monoclinic PbLu$_{5}$Y$_{6}$O$_{18}$ (space group Pm) by HSE06 -> calculated band gap E$_{g}$ 2.3 eV